First-principles data

According to r2SCAN+rVV10, SnMnBaSe₄ (No. 43) has a m_h* along b of 5.2 mₑ, a m_h* (∥ c) of 6.9 mₑ and a m_h* along a of 32 mₑ.

At the r2SCAN+rVV10 level, Ba8RhPt3 (R-3m) shows an orbital-resolved DOS at E_F for Ba 5d (eV⁻¹ per Ba atom) of 0.45, an orbital-resolved DOS at E_F for Rh 4d (eV⁻¹ per Rh atom) of 0.084 and an orbital-resolved DOS at E_F for Pt 5d (eV⁻¹ per Pt atom) of 0.033.

According to r²SCAN, PtCo₂ (No. 139) has a L* (CIELAB colour) of 86, an a* value of -1, a CIELAB yellow-blue coordinate b* of 1 and a C* value in CIELAB color space of 1.

According to r2SCAN+rVV10, EuBi3O4Cl3 (I4mm) has a worst-axis ρ_0λ of 953 ×10⁻¹⁶ Ω m² and a charge-current spin polarization P_j of -3 %.